cubic ScAl₃ (No. 221), freestanding [111]-oriented nanowire, 0.61 nm in diameter,, wire stoichiometry Al₉Sc₃, 12 atoms in the 1D unit cell
functional: RPBE on rescaled r2SCAN geometries
remark: this method missed its lab check on elements' work functions
work function: 3.78 eV

pseudomorphic Ru film on fcc Co(110), 2-ML overlayer
functional: r2SCAN+rVV10
work function: 4.82 eV
shortest distance from the first layer to substrate Co: 2.57 Å
Bader charge per atom of the first layer: -0.09 e
magnitude of the top layer's Hirshfeld spin moment per atom: 0.34 μB
top layer's d-band centre relative to the Fermi level: -1.69 eV

Ru(0001), with a quarter layer of O in hcp hollows (2×2), after adsorbing 15.9 Cl per nm², 1.01 nm² cell
functional: rev-vdW-DF2//r2SCAN+rVV10
remark: a rebuilt layer, which a real surface needn't reach; r2SCAN+rVV10 missed its lab check on level shifts
work function: 5.93 eV
change in work function from the unmodified surface: 0.49 eV

Ir(111) surface carrying 3.9 adsorbed chlorine atoms per nm², with no termination before adsorption, 0.76 nm² supercell
functional: rev-vdW-DF2//r2SCAN+rVV10
remark: r2SCAN+rVV10 missed its lab check on level shifts
work function: 5.10 eV
change in work function from the unmodified surface: -0.66 eV

pseudomorphic iron on a bare TiN (100) surface, coverage of 1 monolayer
functional: r2SCAN+rVV10
work function: 4.09 eV
shortest distance from the first layer to substrate N: 1.95 Å
Bader charge per atom of the first layer: 0.06 e
magnitude of the top layer's Hirshfeld spin moment per atom: 3.32 μB
top layer's d-band centre relative to the Fermi level: -1.48 eV

single K atom on freestanding pristine graphene, adsorbed state, 72-atom supercell of the sheet
functional: r2SCAN+rVV10
work function (on the atom's side): 2.22 eV

Nb (Im-3m), free-standing 1.73 nm diameter [111] nanowire, 37 atoms per repeat
functional: RPBE on rescaled r2SCAN geometries
remark: this method missed its lab check on elements' work functions
work function: 4.04 eV

cubic Rh (No. 225), isolated 0.66 nm thick (111) slab, slab of 3 atomic layers, ordered F adlayer (8 atoms/nm²) on the top surface
functional: DFT (r2SCAN)
remark: this method missed its lab check on elements' work functions
work function (mean of the top and bottom faces): 5.89 eV

an adlayer of OH on Si-terminated CoSi2(111), 1.12 nm² cell
functional: rev-vdW-DF2
work function (0.9 per nm²): 5.08 eV
mean Bader charge per adsorbate (0.9 per nm²): -0.79 e

Cu(111) surface carrying 1.5 adsorbed oxygen atoms per nm², with no termination before adsorption, 0.66 nm² supercell
functional: r2SCAN+rVV10
remark: this method missed its lab check on level shifts
work function: 5.24 eV
change in work function from the unmodified surface: 0.29 eV

one Ca adatom on free-standing graphene with a ring vacancy, i.e. six atoms of one hexagon missing, adsorbed state, 66-atom supercell of the sheet
functional: r2SCAN+rVV10
work function (on the atom's side): 4.84 eV

Co adatom on free-standing N-doped monovacancy graphene, with the 3 atoms around the C vacancy replaced by N, adsorbed state, 71-atom supercell of the sheet
functional: r2SCAN+rVV10
work function (on the atom's side): 3.71 eV

orthorhombic TiSi₂ (No. 70), isolated 0.41 nm thick (010) slab, a < b < c, 6 atomic layers thick, both surfaces Si-terminated, cut 0.72 Å above the next Ti plane
functional: PBEsol on rescaled r2SCAN geometries
remark: this method missed its lab check on elements' work functions; partly reconstructed from the ideal cut
work function: 4.46 eV

pseudomorphic Fe/Au(111), 2-ML overlayer
functional: r2SCAN+rVV10
work function: 3.96 eV
shortest distance from the first layer to substrate Au: 2.70 Å
Bader charge per atom of the first layer: 0.32 e
magnitude of the top layer's Hirshfeld spin moment per atom: 3.09 μB
top layer's d-band centre relative to the Fermi level: -1.10 eV

an adlayer of NH2 on Si-terminated HfSi(210) (axes b < c < a), 1.07 nm² cell
functional: rev-vdW-DF2
work function (0.9 per nm²): 4.15 eV
mean Bader charge per adsorbate (0.9 per nm²): -0.62 e
work function (3.7 per nm²): 3.46 eV
mean Bader charge per adsorbate (3.7 per nm²): -0.63 e
work function (5.6 per nm²): 3.46 eV
mean Bader charge per adsorbate (5.6 per nm²): -0.61 e

pseudomorphic W/Os(0001), coverage of 1 monolayer
functional: r2SCAN+rVV10
work function: 5.47 eV
shortest distance from the first layer to substrate Os: 2.70 Å
Bader charge per atom of the first layer: 0.26 e
magnitude of the top layer's Hirshfeld spin moment per atom: 0.00 μB
top layer's d-band centre relative to the Fermi level: 0.19 eV

pseudomorphic Ta/Re(0001), coverage of 1 monolayer
functional: r2SCAN+rVV10
work function: 5.25 eV
shortest distance from the first layer to substrate Re: 2.73 Å
Bader charge per atom of the first layer: 0.26 e
magnitude of the top layer's Hirshfeld spin moment per atom: 0.00 μB
top layer's d-band centre relative to the Fermi level: 0.92 eV

cubic Mo₃Si (No. 223), freestanding [111]-oriented nanowire, 0.42 nm in diameter,, wire stoichiometry Mo₆Si₂, 8 atoms in the 1D unit cell
functional: RPBE on rescaled r2SCAN geometries
remark: this method missed its lab check on elements' work functions; partly reconstructed from the ideal cut; counted from a Fermi level inside its gap
work function: 3.88 eV

initially bare Mo(100), after adsorbing 5.1 S per nm², 0.79 nm² cell
functional: rev-vdW-DF2//r2SCAN+rVV10
remark: r2SCAN+rVV10 missed its lab check on level shifts; r2SCAN+rVV10's magnetism here may be an artefact
work function: 4.25 eV
change in work function from the unmodified surface: -0.11 eV

pseudomorphic Pd film on the bare cubic TaN(100) surface, coverage of 1 monolayer
functional: r2SCAN+rVV10
remark: depends on the slab's thickness, as the crystal is unstable; includes a change of the substrate itself; a soft, vacancy-free slab, unlike the real crystal; the slab's layers can slide, which moves energies by 0.2 eV
work function: 4.79 eV
shortest distance from the first layer to substrate N: 2.45 Å
Bader charge per atom of the first layer: -0.42 e
magnitude of the top layer's Hirshfeld spin moment per atom: 0.00 μB
top layer's d-band centre relative to the Fermi level: -2.37 eV

an adlayer of NH3 on N-terminated ε-TaN(10-11), 1.12 nm² cell
functional: rev-vdW-DF2
work function (0.9 per nm²): 3.48 eV
mean Bader charge per adsorbate (0.9 per nm²): 0.08 e
work function (3.6 per nm²): 1.97 eV
mean Bader charge per adsorbate (3.6 per nm²): 0.01 e
work function (4.5 per nm²): 1.96 eV
mean Bader charge per adsorbate (4.5 per nm²): -0.02 e

cubic AlNi (No. 221), freestanding [110]-oriented nanowire, 1.15 nm in diameter,, wire stoichiometry Al₁₈Ni₁₈, 36 atoms in the 1D unit cell
functional: DFT (r2SCAN)
remark: this method missed its lab check on elements' work functions; magnetic here, unlike the bulk, perhaps spuriously
work function: 4.48 eV

cubic ZrN (No. 225), isolated 1.15 nm thick (100) slab, 5 monolayers
functional: PBEsol on rescaled r2SCAN geometries
remark: this method missed its lab check on elements' work functions
work function: 2.39 eV

CoSi (P213), free-standing 0.66 nm thick (100) film, 12 atomic layers, both faces Co/Si-terminated and cut 0.87 Å above the next Co/Si layer, with 5.2 N atoms/nm² adsorbed in an ordered layer on the top face
functional: RPBE on rescaled r2SCAN geometries
remark: this method missed its lab check on elements' work functions
work function (mean of the top and bottom faces): 4.66 eV